An O atom (bonded to 4 In; 2.70 Å from the defect) at an O vacancy holding two H (charge 0; as two H on metals; the missing O was bonded to 2 In and 2 Zn; nearest metals In at 2.2 Å, In at 2.2 Å, Zn at 2.4 Å, Zn at 3.1 Å and Zn at 3.1 Å) in amorphous InGaZnO_x (In/Ga/Zn molar ratio 2/1/3) was studied in r²SCAN (remark: not checked against measurements; a learned potential made the glass; with the core hole its sign may differ), where its initial-state O 1s core-level binding energy shift relative to the O average in the defect-free film equals 0.03 eV and its initial-state contribution to the O 1s binding energy shift, referenced to the same atom with no defect present equals -0.13 eV.